First-principles data

Task: estimate the PBEsol result for a neutral Ga-on-Al antisite defect (GaAl) in monoclinic Ga3Al2As2Sb3 (Cm, no. 8) (supercell size: 30 atoms, reference: pure elements).
Answer: formation energy 0.03 eV